Calculated properties

[PET-OMat-S (machine-learned potential)] Ti4RuCo4Ni (P4/mmm), -1.5% biaxial strain in the (001) plane: energy relative to the unstrained cell = 6.100 meV/atom, mean in-plane stress, positive in tension = -5.027 GPa